Computed values

crystal & symmetry & method & heat of formation [eV per atom] \\
\hline
B4 Ca2 N1 Ni4 O1 & Cmmm & HSE06 & -0.76 \\